Simulation summary

Calculations on Ag2LaY3 (#123) with HSE yield a density of electronic states g(E) within roughly 0.4 eV on either side of the Fermi level of 0.879 states/eV per atom.

With HISS, we obtain for a neutral native Sc interstitial (Sc_i) in PtSc6Te2 (#157) (27-site supercell) a density of electronic states g(E) within roughly 0.4 eV on either side of the Fermi level of 0.582 states/eV per atom.

Calculations on S7Sn4Te (#6) with r2SCAN+D3(BJ) yield a density of electronic states g(E) within roughly 0.4 eV on either side of the Fermi level of 0.084 states/eV per atom.

Calculations on Pd8Zn2Sb (C2/m) with vdW-DF-cx yield a density of electronic states g(E) within roughly 0.4 eV on either side of the Fermi level of 0.461 states/eV per atom.

With GGA-PBEsol, we obtain for barium hexafluoridorhodate(IV) (#166) a density of electronic states g(E) within roughly 0.4 eV on either side of the Fermi level of 0.635 states/eV per atom, a spin polarization near the Fermi level of -57.88 % and a highest spin moment of any atom of 0.578 μ_B.

Calculations on a neutral Hf-on-Al antisite (next to 8 Al and 4 Hf) in HfCr2Al5 (C2/m) (32-atom cell) with r²SCAN yield a density of electronic states g(E) within roughly 0.4 eV on either side of the Fermi level of 0.640 states/eV per atom.

With r²SCAN, we obtain for Te3Ti2 (#148) a density of electronic states g(E) within roughly 0.4 eV on either side of the Fermi level of 0.735 states/eV per atom.

With r²SCAN, we obtain for a Fe dopant on a Rh site (Fe_Rh) in C15 LaRh2 (on 1 of 16 sublattice sites) (remark: doubtful) a density of electronic states g(E) within roughly 0.4 eV on either side of the Fermi level of 0.590 states/eV per atom.

With HSE, we obtain for a neutral O vacancy in Sr2CuO2ClI (I4mm) (35-atom cell) a density of electronic states g(E) within roughly 0.4 eV on either side of the Fermi level of 0.074 states/eV per atom.

Calculations on CaIr2Nb2 (#139) with rev-vdW-DF2 yield a density of electronic states g(E) within roughly 0.4 eV on either side of the Fermi level of 0.512 states/eV per atom.

Calculations on a neutral B vacancy (V_B) in AsB2Nb5 (#69) (32-site supercell) with GGA-PBEsol yield a density of electronic states g(E) within roughly 0.4 eV on either side of the Fermi level of 0.426 states/eV per atom.

Calculations on a Si dopant on a Ga site (Si_Ga) in Cu2GaRuSc4 (#166) (on 1 of 4 sublattice sites) with HISS yield a density of electronic states g(E) within roughly 0.4 eV on either side of the Fermi level of 0.452 states/eV per atom.

With LDA, we obtain for Ag4Au4Cu2Mn (#8) a density of electronic states g(E) within roughly 0.4 eV on either side of the Fermi level of 0.317 states/eV per atom, a spin polarization near the Fermi level of -14.14 % and a highest spin moment of any atom of 3.905 μ_B.

With HISS, we obtain for a neutral Pt-on-Ga antisite (4-fold site) in La2Pt4Ga3Al (P-4m2) (30-atom cell) a density of electronic states g(E) within roughly 0.4 eV on either side of the Fermi level of 0.495 states/eV per atom.

With HISS, we obtain for a neutral Pt-on-In antisite in ZrPtPdIn (F-43m) (32-atom cell) a density of electronic states g(E) within roughly 0.4 eV on either side of the Fermi level of 0.430 states/eV per atom.

Calculations on Ag5Cu (#164) with PBEsol+SOC yield a density of electronic states g(E) within roughly 0.4 eV on either side of the Fermi level of 0.258 states/eV per atom.

With v2-sregTM, we obtain for ScZr4Zn5 (P4/mmm) a density of electronic states g(E) within roughly 0.4 eV on either side of the Fermi level of 0.653 states/eV per atom.

Calculations on a neutral Cu-on-Al antisite defect (Cu_Al) (next to 3 Cu) in Al3CuY3 (#2) (28-site supercell) with HSE yield a density of electronic states g(E) within roughly 0.4 eV on either side of the Fermi level of 0.587 states/eV per atom.

With r²SCAN, we obtain for an Al dopant on a Ga site (Al_Ga) in Au2GaSn2 (#36) (on 1 of 6 sublattice sites) a density of electronic states g(E) within roughly 0.4 eV on either side of the Fermi level of 0.264 states/eV per atom.

Calculations on InTi2 (#139) with HSEsol yield a density of electronic states g(E) within roughly 0.4 eV on either side of the Fermi level of 0.581 states/eV per atom.

With r2SCAN+rVV10, we obtain for a Pd dopant on a Pt site (Pd_Pt) (11-fold site) in AlHfPt5 (#123) (on 1 of 20 sublattice sites) a density of electronic states g(E) within roughly 0.4 eV on either side of the Fermi level of 0.324 states/eV per atom.

With LDA, we obtain for a neutral Pt vacancy (V_Pt) (next to 3 Al, 5 Cu and 3 Pt) in Al3Cu3Pt4 (#1) (30-site supercell) a density of electronic states g(E) within roughly 0.4 eV on either side of the Fermi level of 0.383 states/eV per atom.

Calculations on a Mn dopant on an Au site (Mn_Au) in Au2Nb (#191) (on 1 of 18 sublattice sites) with r²SCAN yield a density of electronic states g(E) within roughly 0.4 eV on either side of the Fermi level of 0.431 states/eV per atom, a spin polarization near the Fermi level of -24.62 % and a highest spin moment of any atom of 3.950 μ_B.

Calculations on CoSiTi (#12) with r²SCAN yield a density of electronic states g(E) within roughly 0.4 eV on either side of the Fermi level of 0.645 states/eV per atom.

With r2SCAN-L, we obtain for Hf3Ni4Si4 (#71) a density of electronic states g(E) within roughly 0.4 eV on either side of the Fermi level of 0.370 states/eV per atom.

With r2SCAN+rVV10, we obtain for Fe3B4 (Immm) a density of electronic states g(E) within roughly 0.4 eV on either side of the Fermi level of 0.419 states/eV per atom, a spin polarization near the Fermi level of -32.09 % and a highest spin moment of any atom of 1.843 μ_B.

Calculations on a Pb dopant on an In site (Pb_In) (site 1 of 2) in In6YZn (#123) (on 1 of 24 sublattice sites) with r²SCAN yield a density of electronic states g(E) within roughly 0.4 eV on either side of the Fermi level of 0.456 states/eV per atom.

Calculations on Cl substituting for N in LaNiN (P42/mmc) (1 in 8) with HSE12s yield a density of electronic states g(E) within roughly 0.4 eV on either side of the Fermi level of 0.262 states/eV per atom.

With r2SCAN+SOC, we obtain for a Cd dopant on a Cu site (Cd_Cu) in AuCu2Pd5 (#139) (Cd doping level: 25%) a density of electronic states g(E) within roughly 0.4 eV on either side of the Fermi level of 0.771 states/eV per atom.

Calculations on a Hf dopant on a Ca site (Hf_Ca) (site 2 of 3) in Ca5Mg4Sr (#123) (on 1 of 20 sublattice sites) with mBEEF yield a density of electronic states g(E) within roughly 0.4 eV on either side of the Fermi level of 0.852 states/eV per atom.

With GGA-PBEsol, we obtain for a Zr dopant on a Pd site (Zr_Pd) in kotulskite (palladium monotelluride) (#194) (on 1 of 16 sublattice sites) a density of electronic states g(E) within roughly 0.4 eV on either side of the Fermi level of 0.547 states/eV per atom.

With AM05, we obtain for an Au dopant on a Zn site (Au_Zn) in BaSn2Zn (#15) (on 1 of 8 sublattice sites) a density of electronic states g(E) within roughly 0.4 eV on either side of the Fermi level of 0.317 states/eV per atom.